Simulation summary

CdCu₁₆Fe₇Se₃₂Sn₈ (space group I4̄2m, No. 121) by DFT (r2SCAN) → largest atomic moment 3.30 μB, magnetisation 0.00 T, lead of parallel spins over the best other order -20 meV per magnetic atom
VS2I2 (space group P-1) by r2SCAN+D4 → largest atomic moment 1.08 μB, magnetisation 0.00 T, lead of parallel spins over the best other order -86 meV per magnetic atom
CrGaO₃ (space group P2₁/m, No. 11) by r2SCAN+U+rVV10 → largest atomic moment 2.43 μB, magnetisation 0.00 T, lead of parallel spins over the best other order -5 meV per magnetic atom
Cr₂Ga₂MgNiO₈ (space group C2, No. 5) by r2SCAN+U → largest atomic moment 2.43 μB, magnetisation 0.00 T, lead of parallel spins over the best other order -9 meV per magnetic atom
Ba₃InN (space group C2/m, No. 12) by r2SCAN+rVV10 → largest atomic moment 0.54 μB, magnetisation 0.00 T, size of the spin polarisation at Fermi level 0.00 %, lead of parallel spins over the best other order -55 meV per magnetic atom
LiMn₁₅Sb₁₆Sr₈ (space group Cm, No. 8) by r2SCAN+rVV10 → largest atomic moment 4.26 μB, magnetisation 0.05 T, size of the spin polarisation at Fermi level 5 %, lead of parallel spins over the best other order -196 meV per magnetic atom
NbV3O8 (space group Cmmm) by hybrid DFT (HSE06) (remark: the magnetic order is undecided) → largest atomic moment 1.50 μB, magnetisation 0.38 T, lead of parallel spins over the best other order 1 meV per magnetic atom
ZnW2O6 (space group Pmn21) by r2SCAN+U → largest atomic moment 0.41 μB, magnetisation 0.00 T, lead of parallel spins over the best other order -35 meV per magnetic atom
Hf₁₅O₃₂V (space group Cm, No. 8) by HSEsol (remark: the magnetic order is undecided) → largest atomic moment 0.82 μB, magnetisation 0.03 T
Te₂Ti₃ (space group I4/mmm, No. 139) by r2SCAN+rVV10 → largest atomic moment 0.94 μB, magnetisation 0.00 T, size of the spin polarisation at Fermi level 0.00 %, lead of parallel spins over the best other order -46 meV per magnetic atom
B₂CCo₂Gd (space group I4/mmm, No. 139) by DFT (r2SCAN) → largest atomic moment 6.91 μB, magnetisation 0.00 T, size of the spin polarisation at Fermi level 0.00 %
InSc (space group P4/mmm, No. 123) by r2SCAN+rVV10 → largest atomic moment 0.39 μB, magnetisation 0.00 T, size of the spin polarisation at Fermi level 0.00 %, lead of parallel spins over the best other order -4 meV per magnetic atom
BiO₂₂OsSr₄V₆ (space group P1, No. 1) by DFT (r2SCAN) (remark: the magnetic order is undecided) → largest atomic moment 0.51 μB, magnetisation 0.02 T, lead of parallel spins over the best other order 0.0 meV per magnetic atom
Co₃Fe₂Si (space group P3̄m1, No. 164) by DFT (r2SCAN) → largest atomic moment 3.11 μB, magnetisation 1.90 T, size of the spin polarisation at Fermi level 34 %, lead of parallel spins over the best other order 108 meV per magnetic atom
HfCrAl6 (space group P4/mmm) by DFT (r2SCAN) → largest atomic moment 2.78 μB, magnetisation 0.00 T, size of the spin polarisation at Fermi level 0.00 %, lead of parallel spins over the best other order -5 meV per magnetic atom
Ni₄P₂Ti (space group P4₂/mnm, No. 136) by DFT (r2SCAN) (remark: the magnetic order is undecided) → largest atomic moment 0.29 μB, magnetisation 0.10 T, size of the spin polarisation at Fermi level 0.00 %, lead of parallel spins over the best other order 2 meV per magnetic atom